Simulation summary

PbZn₆S₆Se in R3m by WC => average volume per atom 22 Å³/atom
Ta₂Co₃Al intermetallic in Cmmm by GGA-PBEsol => average volume per atom 13 Å³/atom
ordered InP₀.₂₅As₀.₅Sb₀.₂₅ in P4̄m2 by HISS => average volume per atom 29 Å³/atom
GaAl3As4 in P-3m1 by r²SCAN => average volume per atom 18 Å³/atom
CdAgSeF in P4/nmm by SevenNet-0 (machine-learned potential) => average volume per atom 18 Å³/atom
Al₃Cd₃Sb₃SO₂ in Cm by HSE => average volume per atom 24 Å³/atom
YMnAl₂ intermetallic in Cmcm by GGA-PBEsol => average volume per atom 18 Å³/atom
SrRhGa intermetallic in P4/nmm by HSE => average volume per atom 24 Å³/atom